Simulation summary

formula  system  method  IPA optical dielectric constant
w-boron monoarsenide  gap: HSE06, wavelength: 589, thickness: 500  r2SCAN with independent particles and HSE06's gap  8.51